| compound | symmetry | case | theory | remark | result |
|---|---|---|---|---|---|
| PdAl | P2₁3 | aluminum-on-palladium antisite defect | LAK + defect scattering theory | not checked against measurements | dρ_0/dc (c → 0) 13.5 μΩ cm per at.% |
| bare W(110) | - | reaction [S]* + Ta(NMe2)5 → NMe2* + [S]Ta(NMe2)4* (Ta(NMe2)5 = pentakis(dimethylamido)tantalum) at a full inhibitor layer of butanethiol (bound by BuSH → C4H9* + S* + ½ H2; 2.7 per nm²), less one molecule per cell,, 1.48 nm² cell | optB88-vdW//r2SCAN+rVV10 | not checked against measurements; the separated products may be too high | reaction energy including product desorption, relative to the separated reactants 2.39 eV |
| NiCl⁻ + H dissociation channel of electron attachment to an isolated NiHCl molecule | - | - | r2SCAN-D4//ωB97X-D3(BJ) | not checked against measurements; a ground state's spin is unsure | Eth (thermochemical, 0 K) 1.07 eV |
| amorphous InGaZnO4 (cooled at 270 K/ps) | - | In atom (neighbours O at 2.04, 2.10, 2.15, 2.19 and 2.27 Å; nearest metal Ga at 3.21 Å), defect-free, quenched sample 3 | r2SCAN ΔSCF | not checked against measurements; a learned potential made the glass | In 3d XPS binding energy shift vs. the mean over In atoms in the defect-free film 0.46 eV |
| model 2 of the a-SiO₂/a-InGaZnO₄ interface with a nearby O vacancy and added F | - | in the amorphous SiO₂, 0.4 Å away from interface 1 | HISS | one site in one model; includes a wider rearrangement of the stack; not checked against measurements | reaction energy for defect passivation using F₂ molecules as source or sink of atoms, Fermi level at the middle of the amorphous InGaZnO₄ band gap (exothermic negative) -5.84 eV; reaction energy for passivating the defect with HF and liberating 1/2 H₂, Fermi level at the middle of the amorphous InGaZnO₄ band gap (exothermic negative) -2.80 eV |
| clean Ru(0001) | - | reaction HfCp(NMe2)3 → Hf(C5H5)(NMe2)2* + NMe2* (HfCp(NMe2)3 = (cyclopentadienyl)tris(dimethylamido)hafnium) at a full inhibitor layer of butylamine (bound by BuNH2 → C4H10N* + ½ H2; 2.5 per nm²), supercell area 1.57 nm², p_gas = 10 Pa | transition-state theory on rev-vdW-DF2//r2SCAN+rVV10 | not checked against measurements; an unconfirmed saddle; the inhibitors move aside, over an unknown barrier; with estimated vibrations | log k (base 10, k in s⁻¹) for the surface reaction from the adsorbed state at 250 °C -13.4 |
| tetragonal (P42/nmc) ZrO2 with Ga on 6.25% of the cation sites and compensating vacancies on 1.56% of the O sites | - | clamped to the polar phase's (111) plane at -1% biaxial strain, in its own lowest orientation, one quasi-random Zr30Ga2O63 cell | r2SCAN | the same calculation in r2SCAN+rVV10 missed its lab check; functionals disagree widely | mean strain-clamped static permittivity, electronic plus ionic 61.2; static permittivity normal to the film at fixed strain, with its fourfold axis at about 55° to the film's normal 85.3; smallest principal component of the clamped static dielectric tensor 18.9; second-largest principal static permittivity at constant strain 47.8; largest principal static relative permittivity ε^S 116.9 |
| amorphous HfO₂ with 6.7 OH/nm² | - | reaction BuSH → SBu* + H* (by S-H scission; BuSH = butanethiol), surface cell area 1.19 nm² | optB88-vdW//r2SCAN+rVV10 | not checked against measurements; one patch of a glass that a learned potential made; the product is barely a minimum | energy of the adsorbed products relative to the separated reactants -0.84 eV |